| compound | space group | case | method | remark | result | lab value |
|---|---|---|---|---|---|---|
| In2MgSr8(010) surface | Immm, #71 | 9.6 Å film | PET-OMat-S (machine-learned potential) | - | surface energy 0.35 J/m2 | - |
| Nb5Se4 | I4/m, #87 | substitutional Fe impurity at the Nb site (Fe_{Nb}) (7-fold site), 1 in 15 | r²SCAN | - | lattice constant a 9.884 Å; lattice constant c 3.485 Å; mean distance from the doped site to its 7 nearest neighbours 2.671 Å; change in volume per atom -0.194 % | - |
| SnAg2BaTe2SSe | P1, #1 | - | MACE-MPA-0 (machine-learned potential) | - | bulk modulus 22 GPa | - |
| CaAs2(010) surface | Pnma, #62 | 5.7 Å film | GGA-PBEsol | doubtful | work function 4.02 eV | - |
| Ge3Se2S | Amm2, #38 | - | SCAN | - | density of states within about 0.4 eV of the Fermi level 0.089 states/eV per atom | - |
| RuHf2Si2 | P4/mbm, #127 | neutral native Si interstitial (Si_{i}), 30-atom cell, from the pure elements | LAK | doubtful: it includes the strain energy of another functional's geometry | defect formation energy 2.19 eV | - |
| CoVSrP2 | I-4m2, #119 | substitutional Cu impurity at the Co site (Cu_{Co}), 1 in 5 | GGA-PBEsol | - | substitution energy 0.43 eV | - |
| Ir2MnHf3 | P4/mmm, #123 | neutral Mn vacancy (V_{Mn}), 24-atom cell, from the pure elements | r²SCAN | - | defect formation energy 1.15 eV | - |
| 2H-tungsten disulfide | P63/mmc, #194 | substitutional Mg impurity at the W site (Mg_{W}), 1 in 8 | SCAN0 | doubtful: the moment doesn't fit the electron count, so bands are partly filled on this k-mesh | net spin moment of the cell 1 μB; largest spin moment on one atom 0.277 μB | - |
| AlNiP | - | thin film exposing the (110) face, about 12 Å thick (on the ordered crystal's own axes) | HSE | - | work function 4.29 eV | - |
| AlIn4P2As3(010) surface | Cm, #8 | 6.3 Å film | HSE | - | electron affinity 4.41 eV | - |
| Ge8S3Se4Te | Pm, #6 | neutral Se antisite on the S site (Se_{S}) (site 3 of 3), 32-atom cell, from the pure elements | rVV10 | - | defect formation energy 0.29 eV | - |
| Ge2PtS2Te2 | - | neutral Ge-on-Pt antisite in a sheet, 35-atom cell | r2SCAN+D3(BJ)-ATM | - | calculated widest gap near the Fermi level 0.771 eV; calculated gap between filled and empty levels 0.771 eV | - |
| MgFr2SeS | Ima2, #46 | - | HSE | - | energy of formation -1.32 eV/atom | - |
| AuBaSb | P63/mmc, #194 | - | GGA-PBEsol | - | calculated gap between filled and empty levels 0.000 eV | - |
| ZrScSr2O6 | C2/m, #12 | - | r²SCAN | - | density of states within about 0.4 eV of the Fermi level 0.861 states/eV per atom | - |
| CsBr2(100) surface | I4/mmm, #139 | 12.2 Å film | sX-LDA | - | ionization energy 5.91 eV | - |
| Tl2PtCl6 | Fm-3m | (111) surface, 11.2 Å film | HSE | - | calculated band gap 3.14 eV | - |
| Bi2SnHg(11-20) surface | R-3m, #166 | 6.6 Å film | r²SCAN | doubtful | density of states within about 0.2 eV of the Fermi level 0.422 states/eV per atom | - |
| B2 RuV | Pm-3m, #221 | substitutional Cu impurity at the vanadium site (Cu_{V}), 6.25% Cu | r²SCAN | - | density of states within about 0.4 eV of the Fermi level 1.225 states/eV per atom | - |
| Rb2Te5 | C2/m | (110) surface, 20.2 Å film | GGA-PBEsol | - | surface energy 0.15 J/m2 | - |
| Pd5Sc4Y | P4/mmm, #123 | substitutional Pt impurity at the Pd site (Pt_{Pd}) (site 2 of 3), 1 in 20 | r²SCAN | - | density of states within about 0.4 eV of the Fermi level 0.612 states/eV per atom | - |
| Ti2SiN | P63/mmc, #194 | neutral N antisite on the Si site (N_{Si}), 32-atom cell | HSE | - | density of states within about 0.4 eV of the Fermi level 0.330 states/eV per atom | - |
| CoAgCl3 | - | atomically thin sheet | HSE | - | ionization energy 7.38 eV | - |
| Ga3Au4ScSr2 | P-4m2, #115 | neutral Au antisite on the Ga site (Au_{Ga}) (5-fold site), 30-atom cell | GAM | - | density of states within about 0.4 eV of the Fermi level 0.543 states/eV per atom | - |
| Ba2SrPd | Immm | (010) surface, 9.1 Å film | SG4 | doubtful: it includes the strain energy of another functional's geometry | surface energy 0.41 J/m2 | - |
| CaPb | P4/mmm | - | GGA-PBEsol | - | energy of formation -0.57 eV/atom | formation enthalpy -119.66 kJ/mol (298 K) |
| VRh | Cmmm | (100) surface, 14.4 Å film | r2SCAN+SOC | - | density of states within about 0.2 eV of the Fermi level 1.057 states/eV per atom | - |
| aluminum diboride | - | thin film exposing the (10-11) face, about 10 Å thick, with In for the outermost Al | GGA-PBEsol | - | mean distance to the nearest neighbour 1.911 Å; height between the outermost atoms 10.23 Å; distance from a replaced site to the nearest atom of the rest of the film 2.453 Å | - |
| PdAg4Sn | - | (100) film, about 9 Å thick (on the ordered crystal's own axes) | TM | - | calculated band gap 0.00 eV | - |
| TiCo2Ga | Fm-3m | Zr substituting for Ti, 1 in 8 | vdW-DF2 | - | density of states within about 0.4 eV of the Fermi level 0.573 states/eV per atom; spin polarisation near the Fermi level 43.46 %; net spin moment of the cell 7.941 μB; largest spin moment on one atom 0.571 μB | - |
| CmCl3 | P63/m | (0001) surface, 4.1 Å film | r2SCAN+SOC | - | electron affinity 3.99 eV | - |